Computed values

According to DFT (r2SCAN), the fcc Cu(111) / Si-terminated fluorite CoSi2(111) junction (listed from the bottom up, matched at 9:4 surface cells, strained by up to 0.5%, close-packed rows parallel) (remark: an idealized interface) has a net charge per unit area of the bottom Cu from Bader analysis of -0.5 e/nm² and a net Bader charge per unit area on the top CoSi2 of 0.5 e/nm².

According to DFT (r2SCAN), the fcc Cu(111) / 1 atomic plane of hcp Ru(0001) / fcc Cu(111) junction (listed from the bottom up, matched at 13:12:13 surface cells, strained by up to 1.8%, each crystal's close-packed rows turned from the last one's by 16° then 16°, the two leads aligned) (remark: an idealized interface; a layer is distorted or partly rebuilt; a lower structure may exist) has a net charge per unit area of the bottom Cu from Bader analysis of 0.7 e/nm², a Bader net charge per nm² of interface, Ru of -1.4 e/nm² and a net charge per unit area of the top Cu from Bader analysis of 0.7 e/nm².

At the DFT (r2SCAN) level, the Cu/TiN/Cu sandwich with fcc (111) metal and a 7-plane, N-terminated B1 TiN(111) interlayer (listed from the bottom up, matched at 13:9:13 surface cells, strained by up to 1%, each crystal's close-packed rows turned from the last one's by 14° then 14°, the two leads twinned) (remark: an idealized interface) shows a net charge per unit area of the bottom Cu from Bader analysis of 4.5 e/nm², a net sheet charge density of the TiN (Bader partitioning) of -9.0 e/nm² and a net charge per unit area of the top Cu from Bader analysis of 4.5 e/nm².

According to DFT (r2SCAN), the FCC Cu (111)/BCC W (110) (7 atomic layers)/FCC Cu (111) stack (listed from the bottom up, matched at 9:7:9 surface cells, strained by up to 1.7%, each crystal's close-packed rows turned from the last one's by 7° then 7°, the two leads twinned) (remark: an idealized interface) has a net charge per unit area of the bottom Cu from Bader analysis of -2.1 e/nm², a Bader net charge per nm² of interface, W of 4.3 e/nm² and a net charge per unit area of the top Cu from Bader analysis of -2.1 e/nm².